First-principles data

SG4 gives neutral Rh on the Sc site ($\mathrm{Rh_{Sc}}$) in Sc$_3$RhPd$_2$Ga$_3$ (P$\bar{6}$2m) (27-atom simulation cell, with respect to the elemental phases) (remark: doubtful: it includes the strain energy of another functional's geometry) a formation enthalpy of 1.5 eV.

vdW-DF gives a neutral missing Ag atom ($\mathrm{V_{Ag}}$) (5-fold site) in LaAg$_2$Al$_2$ (P4/nmm) (40-atom simulation cell, with respect to the elemental phases) (remark: doubtful: it includes the strain energy of another functional's geometry) a formation enthalpy of 0.4 eV.

DFT (PBEsol) predicts that a neutral Hg-on-Zn antisite (next to 2 S and 2 Se) in HgZn3SSe3 (P1) (32-atom cell, from the pure elements) has a formation enthalpy of 1.1 eV.

MS-PBEl gives a neutral In self-interstitial ($\mathrm{In_{i}}$) in In$_7$Sn$_2$ (P$\bar{3}$1m) (supercell of 27 atoms, under indium-rich conditions) (remark: doubtful: it includes the strain energy of another functional's geometry) a formation enthalpy of 1.6 eV.

PET-OMat-S (machine-learned potential) gives neutral Zr on the Zn site ($\mathrm{Zr_{Zn}}$) in ZrAgZnSn (Pmmm) (32-atom simulation cell, with respect to the elemental phases) a formation enthalpy of 0.3 eV.

DFT (PBEsol) gives a neutral missing N atom ($\mathrm{Va_{N}}$) (next to 4 Hf, 1 Nb and 1 V) in Hf$_2$NbVN$_4$ (Cm) (32-atom simulation cell, with respect to the elemental phases) a formation enthalpy of 3.1 eV.

HSE06 hybrid DFT predicts that a neutral missing Cl atom ($\mathrm{V_{Cl}}$) in K$_2$PdF$_3$Cl (Amm2) (28-atom simulation cell, with respect to the elemental phases) (remark: doubtful: it includes the strain energy of another functional's geometry) has a formation enthalpy of 2.0 eV.

r2SCAN meta-GGA predicts that neutral Ga on the Al site ($\mathrm{Ga_{Al}}$) (site 2 of 5) in GaAl$_5$P$_3$As$_3$ (Pm) (24-atom simulation cell, with respect to the elemental phases) has a formation enthalpy of 0.4 eV.

HSE06 hybrid DFT predicts that a neutral O interstitial ($\mathrm{O_{i}}$) in CaMg$_{14}$Zr (P4/mmm) (32-atom simulation cell, with respect to the elemental phases) (remark: doubtful: it includes the strain energy of another functional's geometry) has a formation enthalpy of -4.2 eV.

PET-OMAD-S (machine-learned potential) gives a neutral missing Mo atom ($\mathrm{V_{Mo}}$) in NbMoN$_2$ (Pmma) (32-atom simulation cell, with respect to the elemental phases) a formation enthalpy of 1.4 eV.

rMS-RPBEl gives a neutral Hg interstitial in Na2HgBr4 (Cmmm) (28-atom cell, from the pure elements) (remark: doubtful: it includes the strain energy of another functional's geometry) a formation enthalpy of 0.9 eV.

MS-B86bl predicts that a neutral missing As atom ($\mathrm{V_{As}}$) (site 1 of 2) in In$_7$P$_2$As$_2$Sb$_3$ (P1) (28-atom simulation cell, with respect to the elemental phases) (remark: doubtful: it includes the strain energy of another functional's geometry) has a formation enthalpy of 2.4 eV.

r2SCAN+rVV10 gives a neutral missing S atom ($\mathrm{V_{S}}$) (next to 2 Cd and 2 Pb) in PbCd$_5$S$_3$Se$_3$ (Cm) (36-atom simulation cell, with respect to the elemental phases) (remark: doubtful: it includes the strain energy of another functional's geometry) a formation enthalpy of 2.3 eV.

MACE-MPA-0 (machine-learned potential) predicts that neutral La on the Ag site ($\mathrm{La_{Ag}}$) (4-fold site) in La$_2$Ag$_3$Zn$_4$In (P$\bar{4}$m2) (30-atom simulation cell, with respect to the elemental phases) has a formation enthalpy of 0.7 eV.

BEEF-vdW predicts that a neutral missing In atom ($\mathrm{V_{In}}$) (12-fold site) in SmCoIn$_5$ (P4/mmm) (28-atom simulation cell, with respect to the elemental phases) (remark: not the ground state; doubtful: it includes the strain energy of another functional's geometry) has a formation enthalpy of 1.0 eV.

PET-OMAD-S (machine-learned potential) predicts that a neutral Ir vacancy (site 2 of 2) in Ir3CuAl4 (P4/mmm) (32-atom cell, from the pure elements) has a formation enthalpy of 1.6 eV.

vdW-DF-cx predicts that a neutral Zr-on-Sn antisite (site 2 of 2) in Hf2ZrSn2S10 (Cm) (30-atom cell, from the pure elements) (remark: doubtful: it includes the strain energy of another functional's geometry) has a formation enthalpy of -3.9 eV.

r2SCAN meta-GGA predicts that a neutral O vacancy (4-fold site) in MgCoCuO4 (Imma) (28-atom cell, from the pure elements) has a formation enthalpy of 3.1 eV.

MACE-MPA-0 (machine-learned potential) predicts that a neutral missing Zn atom ($\mathrm{V_{Zn}}$) (site 3 of 3) in Cu$_6$Zn$_6$In (C2/m) (26-atom simulation cell, with respect to the elemental phases) has a formation enthalpy of 0.8 eV.

rev-vdW-DF2 gives a neutral N vacancy (next to 1 Ga, 1 Sc and 2 Y) in YSc2GaN4 (Pm) (32-atom cell, from the pure elements) (remark: doubtful: it includes the strain energy of another functional's geometry) a formation enthalpy of 3.4 eV.

HSE06 hybrid DFT predicts that a neutral missing P atom ($\mathrm{V_{P}}$) (next to 3 Al and 1 Ga) in GaAl$_3$P$_2$As$_2$ (R3m) (32-atom simulation cell, with respect to the elemental phases) (remark: doubtful: it includes the strain energy of another functional's geometry) has a formation enthalpy of 4.4 eV.

r2SCAN meta-GGA gives a neutral O interstitial in Sc2Se3 (P-31c) (40-atom cell, Se-rich) a formation enthalpy of -1.4 eV.

r2SCAN meta-GGA predicts that a neutral missing Sc atom ($\mathrm{V_{Sc}}$) (6-fold site) in Sc$_2$RhGeSi (C2/m) (30-atom simulation cell, with respect to the elemental phases) has a formation enthalpy of 3.2 eV.

r2SCAN+rVV10 gives a neutral missing Cu atom ($\mathrm{V_{Cu}}$) in Ti$_2$Rh$_9$Cu (P4/mmm) (48-atom simulation cell, with respect to the elemental phases) (remark: doubtful: it includes the strain energy of another functional's geometry) a formation enthalpy of 1.7 eV.